DFT results

We ran r2SCAN on As$_{2}$BaCdLi$_{2}$ (P3m1, #156) and found that its atomic volume is 22.9 Å³ per atom. When Pd$_{2}$YZn$_{3}$ (P6/mmm, #191) is calculated with r2SCAN, the atomic volume is 16.9 Å³ per atom.